DFT results

r2SCAN+rVV10 gives the band of the N-C stretch of CH2 bonded to C and N (mixed with the Si-N stretch of N bonded to two C and two Si; the 2nd highest in wavenumber of 3 such; one mode per cell) at the reacting site after the step Hf(NEtMe)4 → Hf(NEtMe)3* + NEtMe* on bare α-quartz SiO2(0001) with a siloxane-bridged termination (cell area 1.4 nm²) (remark: the product may have lower forms; less sure, as it couples to atoms that were held) a share of the named motion in the band of 32 %. r2SCAN-D4/SMD//B3LYP-D4 with 12 explicit outer waters predicts that the ligand exchange reaction [Ni(C3H4N2)2(H2O)4]²⁺ + C3H4N2 → [Ni(C3H4N2)3(H2O)3]²⁺ + H2O in water (ligand, in any protonation state: imidazole) (remark: the same calculation in ωB97M-V/SMD missed its lab check; the method's mean absolute error on like measurements is 2.9 log units) has a log10 of the binding constant at 25 °C of 2.3. DFT (r2SCAN) predicts that a Zn atom (bonded to 4 O at 1.92 to 2.07 Å) in amorphous ternary oxide containing indium and zinc in a mole ratio of 1 to 5 (quenched sample no. 3, free of defects) (remark: such values missed their lab check; a learned potential made the glass) has a quadrupole coupling C_Q of ⁶⁷Zn of 22.0 MHz and a field-gradient asymmetry η of 0.42. r2SCAN+rVV10 on rescaled r2SCAN geometries predicts that Ar trapped at a vacancy of N in MoN (Pnma) (Ar next to 6 Mo and 8 N, including the vacancy's formation, Ar taken from Ar gas, removed N referred to the pure element) (remark: not checked against measurements; the defect's cell may have distorted, which slightly raises its energy) has a solution energy (without zero-point energy) of 10.78 eV and a solution energy (with zero-point energy from r2SCAN) of 10.83 eV. DFT-PBEsol gives Pd at the Σ13 (510)[001] symmetric tilt grain boundary in fcc Cu (one solute atom per 0.98 nm²) (remark: the same calculation in r2SCAN missed its lab check) a segregation energy from a substitutional site in bulk Cu (negative if bound) (most stable site) of -0.49 eV. HSE06 on r2SCAN geometries gives an O atom (bonded to 2 In and 1 Ga; to 3 In and 1 Ga without the defect; 3.80 Å from the defect) at interstitial H (charge +1; as a hydroxyl; nearest metals In at 2.5 Å, In at 2.5 Å, In at 2.6 Å, In at 3.1 Å and Ga at 3.3 Å) in amorphous In-Ga-Zn oxide (In:Ga:Zn = 3:2:1) (remark: such values missed their lab check; a learned potential made the glass) a quadrupole coupling C_Q of ¹⁷O of 3.11 MHz. DFT (r2SCAN) predicts that an In atom (with a share of the trapped electrons; neighbours O at 2.06, 2.11 and 2.18 Å; nearest metal Ga at 2.63 Å; 1.62 Å from the defect) at an O vacancy (charge 0; the missing O was bonded to 1 In, 1 Ga and 2 Zn; nearest metals In at 1.6 Å, Ga at 1.9 Å, Zn at 2.1 Å, Zn at 2.1 Å and Zn at 3.5 Å) in non-crystalline In–Ga–Zn oxide with [In]:[Ga]:[Zn] = 1:3:6 (remark: a learned potential made the glass) has a gain of s electrons in the atom's sphere (relative to the same atom without the defect) of 0.17. DFT (r2SCAN) predicts that the Mn-N pair (Mn on Ru's site and interstitial N) in Ru (ruthenium) (P63/mmc, no. 194) (supercell of 96 sites, pair distance 1.90 Å, 2 shared host neighbours, N with 5 neighbouring Ru) has a change in the relaxation volume on pairing of -1.1 Å³, a largest displacement of a host atom of 0.13 Å, a Bader charge of Mn of 0.80 e, a shortest Mn-Ru distance of 2.56 Å, a displacement of Mn off the lattice site of 0.13 Å and a Bader charge of N of -1.15 e. DFT (r2SCAN) gives an O atom (bonded to 1 Ga and 3 Zn; 2.92 Å from the defect) at an O vacancy holding one H (charge -1; as H on metal; the missing O was bonded to 2 Ga and 2 Zn; nearest metals Zn at 1.6 Å, Ga at 1.8 Å, Ga at 2.1 Å, Zn at 2.2 Å and Ga at 3.2 Å) in amorphous Ga-Zn oxide (Ga:Zn = 5:1) (remark: not checked against measurements; a learned potential made the glass; metals trap two of the electrons; without the cell's charged background, about 0.2 eV higher per unit of positive charge; with the core hole its sign may differ) an initial-state O 1s binding-energy shift (relative to its element's mean in the defect-free film) of -0.36 eV and an initial-state O 1s binding-energy shift (relative to the same atom without the defect) of 0.09 eV. hybrid DFT (HSE06) predicts that an O vacancy close to the o-HfO2(100)/a-SiO2 heterointerface (2-coordinated site (all Si) in amorphous SiO2, 3.0 Å away from interface 1) (remark: one site in one model; shallow levels aren't counted) has a stable charge with the Fermi level at the VBM of orthorhombic HfO2 of 2 e and a stable charge with the Fermi level at the CBM of orthorhombic HfO2 of 0.00 e. r2SCAN molecular dynamics gives the recoil ejection of H2O from the surface of reconstructed OH-terminated amorphous Al2O3 (COM kick to H2O along the outward normal, 1 O-Al bond to slab, group's O at depth 1.98 Å from topmost atom, A_cell = 1.11 nm², T = 0 K) (remark: not checked against measurements; a learned potential made the glass) an outward kinetic energy left to the H2O once it has escaped (estimated after a recoil of 2.029 eV) of 0.06 eV, an outward kinetic energy left to the H2O once it has escaped (estimated after a recoil of 2.141 eV) of 0.14 eV, an outward kinetic energy left to the H2O once it has escaped (estimated after a recoil of 2.407 eV) of 0.37 eV and an outward kinetic energy left to the H2O once it has escaped (estimated after a recoil of 2.897 eV) of 0.76 eV. HSE06 on r2SCAN geometries gives a metal with a share of the trapped electrons at an O vacancy holding one H (charge -1; with two electrons trapped on metals) in amorphous In-Zn oxide (In:Zn = 1:3) (remark: such values missed their lab check, which had only other elements; a learned potential made the glass; most sites may ionize in a larger cell; some sites aren't minima in HSE06; some sites include a lasting rearrangement of the glass; most sites are probably less stable than at charge +1) a size of the quadrupole coupling C_Q of ¹¹⁵In (mean over 21 sites where that is In) of 262 MHz, a size of the quadrupole coupling C_Q of ¹¹⁵In (lowest of 21 sites where that is In) of 83 MHz, a size of the quadrupole coupling C_Q of ¹¹⁵In (highest of 21 sites where that is In) of 455 MHz, a scatter (1σ) of the size of the quadrupole coupling C_Q of ¹¹⁵In (over 21 sites where that is In) of 86 MHz, a size of the quadrupole coupling C_Q of ¹¹⁵In (mean over the 3 sites where it's bonded to 3 O) of 423 MHz and a size of the quadrupole coupling C_Q of ¹¹⁵In (mean over the 11 sites where it's bonded to 4 O) of 232 MHz. B3LYP-D4/C-PCM gives the second intermediate in the aqueous cleavage of the Ge-Ge bond of Ge(OGeH3)3-GeH3 (a cluster model of germanium under its native oxide) by HF2⁻ (3 further explicit waters, etchant at 1 mol/L, associative path; at this point: with the bond broken and a new group on the center) a Ge-Ge distance (bond to the leaving group) of 4.178 Å, a Ge-F distance (new bond) of 1.771 Å and an angle between the new bond and the bond to the leaving group of 164 degrees. rev-vdW-DF2 gives Ir(CO) adsorbed on Si-terminated IrSi(011) (axes b < a < c) with 15.3 Si per nm² adsorbed beforehand (surface cell area 1.57 nm²) (remark: the surface itself rearranges; the layer rearranges into a lower form than its reference; an adsorbed state may be short-lived; the layer is metastable) a shortest bond from adsorbate Ir to surface Si of 2.35 Å, a Ir-C bond length within the adsorbate of 1.91 Å and a C-O bond length within the adsorbate of 1.16 Å. hybrid DFT (HSE06) predicts that monoclinic (P21/c) HfO2 with Al on 9.38% of the cation sites and V on 9.38% of the cation sites (stress-free, one quasi-random Hf26Al3V3O64 cell) (remark: not checked against measurements) has a shortest edge of the pseudocubic cell of 5.058 Å, a middle edge of the pseudocubic cell of 5.078 Å and a longest edge of the pseudocubic cell of 5.339 Å. HSE06+D3(BJ)//r2SCAN+rVV10 predicts that a 4-atom Rh cluster on hydroxylated monoclinic HfO2(-111), with 2.3 terminal OH and 2.3 bridging OH per nm² (lowest form found, unreacted with the surface) (remark: the same calculation in r2SCAN+rVV10 missed its lab check; may include a change of the surface itself; rests on an intact structure that is metastable against reacting with the surface; the flat form isn't level) has a binding energy per atom against isolated adatoms (positive if bound) of 0.42 eV.